Calculated properties

1. c-indium(III) oxide, O-site vacancy, overall spin moment 0 μB when the defect charge is +2, 1 μB when it is +1: HISS (remark: this method missed its lab check) transition level above valence band (+2/+1) 3.23 eV, transition level below conduction band (+2/+1) 0.32 eV
2. wurtzite AlN co-doped with Ca (16.7% of cation sites) and Ge (16.7% of cation sites), zero pressure, one Al₃₂Ca₈Ge₈N₄₈ SQS: r2SCAN+rVV10 effective coordination number of Al 3.8, mean bond length of Al 1.898 Å, effective coordination number of Ca 4.0, mean bond length of Ca 2.257 Å, effective coordination number of Ge 3.8, mean bond length of Ge 1.878 Å
3. amorphous-phase InGaZnO₄, O atom (neighbours Ga at 1.85 Å (which has 3 O), Zn at 2.02 Å (4 O), In at 2.20 Å (5 O), Zn at 2.29 Å (4 O); 2.61 Å from the defect) at an O vacancy (charge +1; the missing O was bonded to 1 In, 1 Ga and 1 Zn; nearest metals Ga at 1.9 Å, Zn at 2.3 Å, In at 2.5 Å, Zn at 3.2 Å and In at 3.4 Å): r²SCAN (remark: a learned potential made the glass; it may ionize in a larger cell; this form is never the stable one in HSE06) net s spin on the atom (in its PAW sphere) 0.008 electrons, net p spin on the atom (in its PAW sphere) 0.046 electrons
4. MoO₂F(ads) → MoOF(ads) + O(ads) on the Mo(111) surface: rev-vdW-DF2 (remark: this method missed its lab check) activation barrier from the adsorbed reactant 1.00 eV
5. 2H-MoS2 [P63/mmc], vacancy of Mo, net spin 1 μB at charge -1 and 0 μB at charge -2: HISS (remark: the spin is unsure; an unsure charge correction) mass-weighted displacement ΔQ between the charge states (-1/-2) 0.55 amu^½ Å, largest displacement of an atom between the charge states (-1/-2) 0.02 Å
6. clean TiN(100), reaction RuCp2 → C10H9Ru* + H* (by C-H scission, with the H going to the surface's N; RuCp2 = bis(cyclopentadienyl)ruthenium) at a full inhibitor layer of aniline (bound by aniline → C6H6N* + ½ H2; 4.5 per nm²), 10 Pa gas pressure, 1.78 nm² cell: transition-state theory on r2SCAN+rVV10 (remark: not checked against measurements; from a constrained structure, not a true saddle; its electronic state is in doubt; with estimated vibrations) log10 of the prefactor of the reaction from the adsorbed state in s⁻¹ (250 °C) 12.8, log10 of the rate constant of the reaction from the adsorbed state in s⁻¹ (250 °C) -32.1
7. In-Zn-O in the amorphous phase (In:Zn at. ratio 1:1), H atom (neighbours Zn at 1.66 Å (which has 4 O), In at 2.22 Å (5 O); nearest O at 2.16 and 2.45 Å) with the most spin in its sphere at interstitial H (charge 0; as H on metal; nearest metals Zn at 1.7 Å, In at 2.2 Å, Zn at 2.3 Å, In at 2.6 Å and Zn at 2.9 Å): r²SCAN (remark: a learned potential made the glass; the structure isn't a minimum in HSE06; this form is never the stable one in HSE06) isotropic ¹H hyperfine coupling 672 MHz, principal ¹H hyperfine value (smallest in size) 670 MHz, principal ¹H hyperfine value (middle in size) 673 MHz, principal ¹H hyperfine value (largest in size) 674 MHz
8. solid Zn(C8H11N2)(tBu) (C8H11N2 has SMILES CC(C)N=Cc1ccc[n-]1), molecular crystal, space group P21/c, 4 formula units per primitive cell: rev-vdW-DF2 density 1.352 g/cm³, lattice constant along the unique axis 8.752 Å
9. Cl-terminated Si(001)-(2×1), reaction SiH3(g) + Cl* → SiH3Cl(g) (abstraction by a radical) at a surface Ge atom next to Si, cell cross-section 2.36 nm² parallel to the surface: HSE06-D3(BJ)//r2SCAN+rVV10 (remark: r2SCAN+rVV10 missed its lab check on barriers; no saddle was found) overall barrier (largest rise from any state to a later one, desorption included) 0.34 eV
10. aqueous conversion of [Ni(C7H4O3)(H2O)4] (octahedral, triplet, ligand bound by 1 carboxyl O and 1 phenolic O) to [Ni(C7H5O3)(OH)(H2O)4] (octahedral, triplet, ligand bound by 1 carboxyl O, protonated at phenolic O), balanced by liquid water; ligand, in any protonation state: salicylate: ωB97M-V/SMD//B3LYP-D4 with no outer waters (remark: not checked against measurements) standard Gibbs energy change at 25 °C 28.6 kJ/mol
11. Cu₂O(100) with 5.6 bridging OH/nm² (model of native copper oxide), reaction Ru(EtCp)2 → C14H17Ru* + H* (by C-H scission, and then H2O leaves to the gas; Ru(EtCp)2 = bis(ethylcyclopentadienyl)ruthenium) at a full inhibitor layer of (dimethylamino)trimethylsilane (bound by SiMe3(NMe2) + H* → SiC3H9* + C2H7N; 2.8 per nm²), less one molecule per cell,, cell footprint 1.43 nm²: r2SCAN+rVV10 (remark: not checked against measurements; from a constrained structure, not a true saddle; the highest top is that of the by-product's leaving; the true top may be higher) transition-state energy (relative to the separated reactants) 0.88 eV, activation barrier (from the adsorbed state) 1.75 eV, energy of an earlier top, at which the bonds change (relative to the separated reactants) 0.61 eV
12. CF3C(O)2CHC(O)CFO adsorbed on Cu(111): rev-vdW-DF2 (remark: this method missed its lab check) formation energy (against H2O(g), CH4(g), HF(g) and H2(g)) 9.87 eV
13. rutile-structured TiO₂, film orientation: (001), strain: 50% of full match to IrO₂, space group: P42/mnm, axes: ideal rutile cell with a ≤ b, single domain, temperature: 0 K, fixed strain: LDA (remark: the same calculation in r2SCAN+rVV10 missed its lab check; functionals disagree over twofold along one direction; undoped rutile TiO2 comes out much too soft) mean static permittivity 187, static permittivity normal to the film 247, static permittivity along a 157, static permittivity along b 157, static permittivity along c 247
14. amorphous TiO2 with 4.1 OH per nm², tetrakis(dimethylamido)hafnium adsorbed on a full inhibitor layer of butanethiol (bound by BuSH + OH* → C4H9S* + H2O; 2.7 per nm²), 1.46 nm² cell: r2SCAN+rVV10 (remark: not checked against measurements; one patch of a glass that a learned potential made) molecular adsorption energy (negative if bound) -1.91 eV
15. a-In–Ga–Zn–O with cation ratio In:Ga:Zn = 4:2:3, Ga atom (bonded to 4 O; 3.83 Å from the defect) at an O vacancy (charge 0; the missing O was bonded to 2 In and 2 Ga; nearest metals Ga at 1.5 Å, Ga at 1.9 Å, In at 2.4 Å, In at 2.5 Å and Zn at 3.5 Å): r²SCAN (remark: not checked against measurements; a learned potential made the glass; it may ionize in a larger cell; with the core hole its sign may differ) initial-state Ga 1s binding-energy shift (relative to its element's mean in the defect-free film) -0.17 eV, initial-state Ga 1s binding-energy shift (relative to the same atom without the defect) 0.05 eV
16. neutral loss of PF₃ on electron ionization of gaseous Ir(PF₃)₄ (products: Ir(PF₃)₃⁺ + PF₃ + 2 e⁻): r2SCAN-D4//ωB97X-D3(BJ) (remark: not checked against measurements) thermochemical threshold energy at 0 K 9.40 eV